Hf-Pd-Au compound HfPd2Au3 [#12]
functional: r2SCAN
r2SCAN electron-phonon resistivity at 300 K in the lowest-resistivity direction: 16.99 μΩ-cm
r2SCAN electrical resistivity anisotropy ratio (max/min): 1.45
r2SCAN electron-phonon resistivity at 77 K in the Ziman approximation: 4.13 μΩ-cm
r2SCAN relative temperature coefficient of the electron-phonon resistivity, d(ln ρ)/dT, at 300 K: 0.343 % per K
τ_Drude (300 K, r2SCAN): 13.1 fs
unscreened plasma frequency ω_p from the r²SCAN functional: 4.37 eV

tantalum niobium oxide (TaNb2O3) [#123]
functional: r2SCAN
r2SCAN electron-phonon resistivity at 300 K in the lowest-resistivity direction: 18.93 μΩ-cm
r2SCAN electrical resistivity anisotropy ratio (max/min): 1.08
r2SCAN electron-phonon resistivity at 77 K in the Ziman approximation: 2.44 μΩ-cm
r2SCAN relative temperature coefficient of the electron-phonon resistivity, d(ln ρ)/dT, at 300 K: 0.387 % per K
τ_Drude (300 K, r2SCAN): 8.7 fs
unscreened plasma frequency ω_p from the r²SCAN functional: 5.32 eV